formula & case & method & remark & ground-state intrinsic atomic orbital (IAO) charge on the silicon atom [e] \\
\hline
nitrided SiO$_2$ film on the Si(001) substrate & Si atom (bonded to 1 F at 1.62 Å, 1 N at 1.74 Å and 2 Si at 2.33 to 2.36 Å; bonded to the added F; 1.3 Å into the Si from the interface) at a regular Si-Si bond with added F (charge -1; 1.2 Å into the Si from the interface) in a stack & HSE06 & one small model of the interface; atoms move off their sites & 0.98 \\